Q: What does r2SCAN meta-GGA give for Ni2TaAl in P63/mmc?
A: The bulk modulus is 208 GPa.

Q: What does r2SCAN meta-GGA give for Mg4IrZn2 in R-3m?
A: The bulk modulus is 68 GPa.

Task: estimate the r2SCAN meta-GGA result for Y4CS3 in #65.
Answer: bulk modulus 102 GPa

Task: estimate the r2SCAN+rVV10 result for AlScBa2S5 in #36.
Answer: bulk modulus 50 GPa

Q: What does r2SCAN+rVV10 give for Bi2AgF12 in #2?
A: The bulk modulus is 24 GPa.

Task: estimate the r2SCAN meta-GGA result for silver disilicate in #13.
Answer: bulk modulus 84 GPa

Q: What does r2SCAN meta-GGA give for RhRuMn6 in #123?
A: The bulk modulus is 125 GPa.

Task: estimate the r2SCAN meta-GGA result for Sc6As2P3Se in #12.
Answer: bulk modulus 97 GPa

Task: estimate the r2SCAN+U result for Mn2VF6 in P42/mnm.
Answer: bulk modulus 98 GPa

Q: What does r2SCAN meta-GGA give for bismuth octaborate in #2?
A: The bulk modulus is 31 GPa.

Task: estimate the r2SCAN meta-GGA result for Pd2RhMg6 in #164.
Answer: bulk modulus 75 GPa

Task: estimate the r2SCAN meta-GGA result for Sn3Zn6Sc2 in #189.
Answer: bulk modulus 75 GPa